Computed values

crystal & case & theory & remark & result \\
\hline
2×1-reconstructed clean Ge(001) & reaction Si2Cl6(g) → Si2Cl5* + Cl* (dissociative adsorption; the two halves go to facing atoms of two dimer rows) at whichever two nearby dimer atoms give the lowest path (bare Ge and bare Ge), 2.56 nm² cell & RPBE//r²SCAN+rVV10 & r2SCAN+rVV10 missed its lab check on barriers & activation barrier (from the start of the path) 0.31 eV; transition-state energy (relative to the separated reactants) 0.85 eV; reverse barrier 1.13 eV; overall barrier (largest rise from any state to a later one) 0.85 eV \\
(101) surface of α-cristobalite SiO2 with 4.9 Q³ silanols per nm² & reaction O-AlMe2* + H2O2 → O-AlMe(OOH)* + CH4 (co-reactant's ligand exchange; following O-H* + AlMe3 → O-AlMe2* + CH4; the grafted Al is bonded to one O and one OH of the surface), 1.63 nm² cell & rev-vdW-DF2//r²SCAN+rVV10 & r2SCAN+rVV10 missed its lab check on barriers & activation barrier (from the adsorbed state) 0.71 eV; transition-state energy (relative to the separated reactants) -0.10 eV; reverse barrier (from the adsorbed products) 1.04 eV \\
Si(100)-(2×1):H (one H per dimer atom) & reaction Si-H* + InCl3 → Si-InCl2* + HCl (ligand exchange on a hydrogen-ended surface), 1.18 nm² cell & rev-vdW-DF2//r²SCAN+rVV10 & not checked against measurements; a higher saddle may lie on the way; other bonds change too & activation barrier (from the adsorbed state) 0.94 eV; transition-state energy (relative to the separated reactants) 0.25 eV; reverse barrier (from the adsorbed products) 0.70 eV; overall barrier (largest rise from any state to a later one, desorption included) 0.94 eV \\